r2SCAN+rVV10 predicts that BaSrAuN [Cmcm] has a calculated electronic band gap of 0.15 eV.
r²SCAN gives Nb₂Mg₃O₈ [#64] a calculated electronic band gap of 4.99 eV.
r2SCAN+rVV10 predicts that GaNaCl₄ [#19] has a calculated electronic band gap of 5.01 eV.
r2SCAN+U gives Ti₅Sr₅O₁₃ [#2] a calculated electronic band gap of 0.25 eV.
r²SCAN predicts that Li₂B₂S₅ [#63] has a calculated electronic band gap of 2.78 eV.
r²SCAN gives RhF₄ [#43] a calculated electronic band gap of 0.19 eV.
r2SCAN+rVV10 gives As₂Te₂S [#166] a calculated electronic band gap of 0.76 eV.
r²SCAN predicts that MgAg₂CaF₆ [#14] has a calculated electronic band gap of 2.78 eV.
r²SCAN predicts that δ-LaB₃O₆ has a calculated electronic band gap of 5.03 eV.
r2SCAN+rVV10 gives BaP [#189] a calculated electronic band gap of 0.84 eV.
r2SCAN+rVV10 predicts that ZnTbRbTe₃ [#63] (remark: 4f levels left out) has a calculated electronic band gap of 1.67 eV.
r2SCAN+U predicts that SrCrP₂O₈ [#12] has a calculated electronic band gap of 0.25 eV.
r²SCAN gives TiSmO₃Cl [#12] (remark: 4f levels left out) a calculated electronic band gap of 3.76 eV.
r²SCAN predicts that V₃TiN₄ [#221] has a calculated electronic band gap of 0.00 eV.
r²SCAN predicts that AlGaSrS₄ [#125] has a calculated electronic band gap of 3.11 eV.
r2SCAN+U gives NaCo(SO₄)F·2H₂O [#11] a calculated electronic band gap of 3.96 eV.